With r2SCAN, we obtain for the (10-11) facet of Ga1 Ni6 Zn8 in R-3, rhombohedral (11.1 Å thin film) a surface energy of 1.5 J/m2.

Calculations on the (110) surface of PtZnIn in F-43m (4.3 Å film) with PET-OMAD-S (machine-learned potential) yield a surface energy of 0.9 J/m2.

With LDA, we obtain for the (100) facet of Pt1 Rh2 in I4/mmm, tetragonal (8.1 Å thin film) (remark: doubtful: it includes the strain energy of another functional's geometry) a surface energy of 2.9 J/m2.

With HSE06, we obtain for the (110) surface of Cs2GeBr6 in Fm-3m (7.5 Å film) a surface energy of 0.1 J/m2.

With PBEsol, we obtain for the (100) facet of Sb1 Sr2 in I4/mmm, tetragonal (9.9 Å thin film) a surface energy of 0.5 J/m2.

Calculations on the (11-20) surface of CoCu2Al4 in R-3m (5.5 Å film) with r2SCAN+rVV10 (remark: doubtful: it includes the strain energy of another functional's geometry) yield a surface energy of 1.6 J/m2.

With optB88-vdW, we obtain for the (010) surface of Fe2P2O7 in C2/m (4.0 Å film) (remark: doubtful: it includes the strain energy of another functional's geometry) a surface energy of 0.9 J/m2.

With r2SCAN+D3(BJ), we obtain for the (010) facet of Ca2 Cu2 Si1 in C2/c, monoclinic (11.0 Å thin film) a surface energy of 1.2 J/m2.

Calculations on the (100) facet of Ag2 Pd5 Sc1 in I4/mmm, tetragonal (6.0 Å thin film) with r2SCAN yield a surface energy of 1.5 J/m2.

Calculations on the (110) facet of As2 Ba1 Ca1 Zn1 in Cmc21, orthorhombic (16.7 Å thin film) with PBEsol+U (remark: doubtful: it includes the strain energy of another functional's geometry) yield a surface energy of 0.9 J/m2.

With r2SCAN, we obtain for the (110) facet of C1 F1 La1 N2 in P21/m, monoclinic (12.6 Å thin film) a surface energy of 0.6 J/m2.

With r2SCAN, we obtain for the (11-20) facet of Ge4 Ni1 Pt2 in R-3m, rhombohedral (9.8 Å thin film) (remark: doubtful: the cells may differ in a second way, such as a distortion that only some of them made, so their differences needn't come from the stated change) a surface energy of 1.0 J/m2.